First-principles data

Crystal & Space group & System & Functional & Remark & Result \\
\hline
cuprite (red copper oxide) & - & H atom occupying an O lattice site (H$_{O}$), μ$_i$ = μ$_i$(pure element) for every species & HSE06 hybrid DFT & not checked against measurements & formation energy with Fermi level in mid gap 2.87 eV; most stable charge with Fermi level in mid gap 1 e; formation energy with Fermi level at valence band top (charge +1) 1.85 eV; formation energy with Fermi level at valence band top (charge 0) 3.16 eV; formation energy with Fermi level at valence band top (charge -1) 4.65 eV \\
tetragonal rutile tin(IV) oxide & - & interstitial Fe (Fe$_{i}$), defect conc. 1E20/cm3, q = +3, 5 unpaired e⁻, directional avg., excl. free-carrier scattering & PBEsol (partly with r²SCAN force constants) + T-matrix and Boltzmann transport & the same calculation in r2SCAN missed its lab check on dopants that give free carriers; the defect's scattering is probably a little low; leaves out scattering by the defect's spin or reorientation; rough, as an atom is too loosely held to be harmonic & lattice thermal conductivity at 300 K (with only the defect's force-constant change, as if it had no mass) 21.7 W/(m K) \\
a-SiO$_2$ with an OH site density of 4.1 sites/nm² & - & MoCl5 adsorbed on a full inhibitor layer of ethanol (bound by EtOH + OH* → C2H5O* + H2O; 3.4 per nm²), 1.45 nm² periodic slab model & r²SCAN+rVV10 & one patch of a glass that a learned potential made; the slab has a lower form & shortest distance from the molecule's Cl to an inhibitor's H 2.81 Å; height of the precursor's Mo above the undisturbed layer's top heavy atom 0.0 Å; net Bader charge of the adsorbed molecule 0.00 e \\
initially bare RuAl(110), after adsorbing 1.0 S per nm² & - & 1.00 nm² cell & r²SCAN+rVV10 & r2SCAN+rVV10's magnetism here may be an artefact & mean Bader charge before the modification (surface Ru bonded to 1 S of the added atoms) -1.83 e; mean Bader charge after the modification (surface Ru bonded to 1 S of the added atoms) -1.40 e; mean length of the intact back bonds to Al before the modification (surface Ru bonded to 1 S of the added atoms) 2.577 Å; mean length of the intact back bonds to Al after the modification (surface Ru bonded to 1 S of the added atoms) 2.625 Å \\
WO$_3$ (tungstia) & P2$_1$/c & interstitial Al (Al$_{i}$) & r2SCAN meta-GGA & - & distance from the Al atom to its nearest neighbour, O (charge +3) 1.93 Å \\
one Pd atom on a free-standing graphene membrane from which one C atom has been removed & - & at the first-order saddle point of the penetration path & r²SCAN+rVV10 & - & distance from the sheet's mid-plane 0.36 Å; Bader charge of Pd 0.39 e; Hirshfeld moment of Pd 0.00 μB; net spin moment 0 μB; shortest Pd-C distance 1.81 Å; deformation energy of the sheet 2.59 eV \\
W(110) with adsorbed RuO$_4$ and no other surface species or termination layer & - & molecular adsorption, coverage 0.88 nm⁻² & rev-vdW-DF2 & partly dissociated, with a bond stretched by over 18%; at best metastable, as a reacted form is lower in r2SCAN+rVV10 & shortest bond from adsorbate O to surface W 2.08 Å \\
tetragonal (P42/nmc) ZrO2 with Ti on 6.25% of the cation sites & - & clamped to the polar phase's (111) plane at -3% biaxial strain, in its own lowest orientation, one quasi-random Zr30Ti2O64 cell & r²SCAN+rVV10 & the tetragonal cell is distorted, and is tetragonal only on average & effective coordination number of Ti 4.5; mean bond length of Ti 1.909 Å; effective coordination number of Zr 6.4; mean bond length of Zr 2.133 Å; effective coordination number of O 3.1; mean bond length of O 2.116 Å \\
the reaction Ta(NH)Br3* → TaNBr3* + H* on N-terminated ε-TaN(10-11) & - & - & harmonic transition-state theory on RPBE//rev-vdW-DF2 & - & log10 of the forward rate constant in s⁻¹ (200 °C) 8.0; log10 of the forward rate constant in s⁻¹ (300 °C) 9.0; log10 of the forward rate constant in s⁻¹ (400 °C) 9.6; log10 of the backward rate constant in s⁻¹ (300 °C, per site at unit coverages) -3.5 \\
gaseous RuCpCl & - & name: chloro(cyclopentadienyl)ruthenium & ωB97X-D3(BJ) & - & zero-point energy 2.359 eV \\
Ge (germanium) & P6$_3$/mmc & (0001) I2 intrinsic stacking fault, periodic images 53 Å apart & r2SCAN meta-GGA & not checked against measurements; a shift away from the gap comes only from the repetition & theoretical band gap narrowing -0.024 eV; valence band edge relative to the perfect crystal's -0.017 eV; conduction band edge relative to the perfect crystal's 0.007 eV \\
reaction Ru(CO)$_4$* → Ru(CO)$_3$* + CO* on Ru/Si-terminated CsCl-type RuSi(110) & - & - & r²SCAN+rVV10//rev-vdW-DF2 & the same calculation in rev-vdW-DF2 missed its lab check; an earlier saddle may be higher; it probably has a faster way to split; no saddle was found on the path & energy of the proposed path's top above the adsorbed reactant 0.38 eV; energy of the proposed path's top relative to the gas-phase reactant -3.31 eV \\
aqueous-phase rupture of the Si–O linkage by the HF$_2$⁻ ion in titanium silicate modeled as the cluster Si(OH)$_3$-OTi(OH)$_3$ & - & 1 M etchant, 3 more waters treated explicitly, associative channel & LC-ωPBE-D3(BJ)/SMD//B3LYP-D4 & this method missed its lab check; the metal has fewer neighbors than in many solids, so may react far more easily than its film; the metal may hold too few waters; forms with a further bridge, which can be much lower, were left out & Gibbs energy barrier at 25 °C (largest rise from the reactants or any minimum reached first) 51.8 kJ/mol; log10 of the Eyring rate per bond in s⁻¹ (25 °C, 1 mol/L of etchant) 3.7 \\
Si(110):H with one Si–H bond per top-layer atom & - & reaction Si-H* + aniline → Si-NHPh* + H2, 1.25 nm² periodic slab model & optB88-vdW//r²SCAN+rVV10 & r2SCAN+rVV10 missed its lab check on barriers & activation barrier (from the adsorbed state) 2.26 eV; transition-state energy (relative to the separated reactants) 1.64 eV \\
acid hydrolysis of the Sn–O bond in the SnO$_2$ cluster model Sn(OH)$_3$-OSn(OH)$_3$ by aqueous H$_3$O⁺ & - & hydrolysis in 1 M etchant with 3 extra explicit solvent waters & LC-ωPBE-D3(BJ)/SMD//B3LYP-D4 & this method missed its lab check; the change with temperature is unreliable; the metal has fewer neighbors than in many solids, so may react far more easily than its film; the metal may hold too few waters; ωB97M-V's barriers on metals are below measured ones; forms with a further bridge, which can be much lower, were left out & log10 of the Eyring rate per bond in s⁻¹ (80 °C, 1 mol/L of etchant) 5.6; log10 of the Eyring rate per bond in s⁻¹ (160 °C, 1 mol/L of etchant) 6.9 \\
Be$_2$Nb$_3$ & P4/mbm & - & DFT (PBEsol) & not checked against measurements & Fermi surface area summed over both spins 33.0 Å⁻²; mean Fermi velocity 3.69 ×10⁵ m/s; density of states at the Fermi level 0.879 states/(eV atom) \\